First-principles data

We ran DFT-PBEsol on MnFeCo20Cu2 (Amm2) (remark: doubtful) and found that its DOS within ~0.4 eV of E_F is 1.044 states/eV per atom, its spin polarization around the Fermi energy is -34.97 % and its max. atomic spin moment m_s is 2.346 Bohr magnetons.
When LaPdZn (Pnma) (+1% uniaxial strain along [001]) is calculated with DFT-HSE06, the DOS within ~0.4 eV of E_F is 0.498 states/eV per atom, the total energy per atom referenced to zero strain is 0.362 meV per atom and the σ (uniaxial, tension positive) is 0.503 GPa.
We ran optB88-vdW on ordered WTiS2.5Se1.5 (P3m1, trigonal) and found that its DOS within ~0.4 eV of E_F is 0.390 states/eV per atom.
We ran DFT-HSE06 on Hf8Co4SnSb3 (Cm, monoclinic) and found that its DOS within ~0.4 eV of E_F is 0.481 states/eV per atom.
When CSe2 (P-3m1, trigonal) is calculated with HISS+SOC, the DOS within ~0.4 eV of E_F is 0.462 states/eV per atom.
We ran r2SCAN+SOC on Pd8SbP2 (C2/m, monoclinic) ((100) in-plane biaxial strain of +0.75%) and found that its DOS within ~0.4 eV of E_F is 0.376 states/eV per atom.
When Au6In5 (C2/m) (-3% uniaxial strain along [100]) is calculated with DFT-r2SCAN, the DOS within ~0.4 eV of E_F is 0.320 states/eV per atom, the total energy per atom referenced to zero strain is 3.737 meV per atom and the σ (uniaxial, tension positive) is -1.946 GPa.
When TaTiVHfS8 (P2/m, monoclinic) is calculated with r2SCAN+D3(BJ), the DOS within ~0.4 eV of E_F is 0.254 states/eV per atom, the spin polarization around the Fermi energy is 59.97 % and the max. atomic spin moment m_s is 1.665 Bohr magnetons.
We ran DFT-HSE06 on Co2NiIr2Al5 (P1, triclinic) (atomic ordering with Cm symmetry) and found that its DOS within ~0.4 eV of E_F is 0.225 states/eV per atom, its spin polarization around the Fermi energy is 20.15 % and its max. atomic spin moment m_s is 1.425 Bohr magnetons.
We ran DFT-r2SCAN on VGe2 (Pnma, orthorhombic) and found that its DOS within ~0.4 eV of E_F is 0.666 states/eV per atom, its G_Hill is 93.42 GPa, its Hill-averaged Young's modulus is 228.8 GPa, its isotropic Poisson ratio (VRH) is 0.225, its polycrystalline longitudinal sound velocity is 6.063 km s⁻¹ and its polycrystalline transverse sound velocity is 3.613 km s⁻¹.
When Al5Zn (Pmma) is calculated with DFT-HSE06, the DOS within ~0.4 eV of E_F is 0.344 states/eV per atom.
When SrPd4O8 (R-3m, rhombohedral) is calculated with DFT (LDA) (remark: doubtful: the average over energy may be far from the value at the Fermi level itself, and can even change the other way), the DOS within ~0.4 eV of E_F is 0.788 states/eV per atom.
We ran DFT-PBEsol on SrCa2Cr3Ni3P6 (F222) (at 9 GPa) and found that its DOS within ~0.4 eV of E_F is 0.606 states/eV per atom.
We ran DFT-HSE06 on TaCr2 (P63/mmc) and found that its DOS within ~0.4 eV of E_F is 0.542 states/eV per atom.
When MgIn2SiSn2 (Ibam) (on the lattice of MgIn2GaSn2) is calculated with DFT-PBEsol, the DOS within ~0.4 eV of E_F is 0.402 states/eV per atom.
When Mg3NbIr4 (P4/mmm) is calculated with r2SCAN+SOC, the DOS within ~0.4 eV of E_F is 0.247 states/eV per atom.
We ran AM05 on Al3In3P2N3Sb (Pmm2, orthorhombic) ((100) in-plane biaxial strain of -0.5%) and found that its DOS within ~0.4 eV of E_F is 0.248 states/eV per atom.
When PtTeO (P4/nmm, tetragonal) (at the lattice parameters of NiTeO) is calculated with DFT-PBEsol, the DOS within ~0.4 eV of E_F is 0.517 states/eV per atom.
When Ag12CuIn3 (P4/mmm) (-1.2% uniaxial strain along [110]) is calculated with DFT-r2SCAN, the DOS within ~0.4 eV of E_F is 0.297 states/eV per atom and the σ (uniaxial, tension positive) is -1.408 GPa.
When Pd4NiAgSn2 (P4/nmm) (on the lattice of Pd4AgAuSn2) is calculated with DFT-PBEsol, the DOS within ~0.4 eV of E_F is 0.587 states/eV per atom.
When Ba2SrScTi2O9 (P-3m1, trigonal) is calculated with DFT-r2SCAN, the DOS within ~0.4 eV of E_F is 0.501 states/eV per atom.
We ran DFT-r2SCAN on HfGa2-type TiAl2 and found that its DOS within ~0.4 eV of E_F is 0.416 states/eV per atom.
When Zr6FeCd5 (Immm, orthorhombic) is calculated with OFR2, the DOS within ~0.4 eV of E_F is 0.757 states/eV per atom.
When NbPtAg3Pd (P1) is calculated with DFT-r2SCAN, the DOS within ~0.4 eV of E_F is 0.582 states/eV per atom and the ΔE vs. Pm order is -0.701 meV per atom.
When NpNi2Si2 (I4/mmm) (+0.75% biaxial strain in the (110) plane) is calculated with PBEsol+SOC (remark: doubtful: the average over energy may be far from the value at the Fermi level itself, and can even change the other way), the DOS within ~0.4 eV of E_F is 1.499 states/eV per atom.
We ran DFT-PBEsol on ZrTi7N4 (Amm2) (+2.4% uniaxial strain along [100]) and found that its DOS within ~0.4 eV of E_F is 0.539 states/eV per atom, its total energy per atom referenced to zero strain is 8.184 meV per atom and its σ (uniaxial, tension positive) is 8.636 GPa.
When ordered ScHf0.5Zr1.5Al3 (C2, monoclinic) (ordered, space group Imm2, 33% unlike pairs) is calculated with N12, the DOS within ~0.4 eV of E_F is 0.782 states/eV per atom.
We ran MN12-L on Y3Ni4As4 (Immm, orthorhombic) and found that its DOS within ~0.4 eV of E_F is 0.490 states/eV per atom.
When ordered Hf0.5Zr0.5Ni4As2 (Cmmm, orthorhombic) ((100) in-plane biaxial strain of -1%) is calculated with DFT-r2SCAN, the DOS within ~0.4 eV of E_F is 0.691 states/eV per atom, the total energy per atom referenced to zero strain is 2.563 meV per atom and the mean in-plane stress σ_∥ (positive = tensile) is -3.031 GPa.
When Ga3PAs2 (C2/m, monoclinic) (ordered, space group C2/m, 50% unlike pairs) is calculated with DFT-r2SCAN, the DOS within ~0.4 eV of E_F is 0.425 states/eV per atom.
When Mo15Co (Pm-3m, cubic) (uniaxial strain ε = +1.5% along [111]) is calculated with DFT (LDA), the DOS within ~0.4 eV of E_F is 0.830 states/eV per atom, the spin polarization around the Fermi energy is -3.34 % and the max. atomic spin moment m_s is 1.058 Bohr magnetons.
We ran DFT-PBEsol on Ba2AgAuIn (Pmmm) and found that its DOS within ~0.4 eV of E_F is 0.603 states/eV per atom.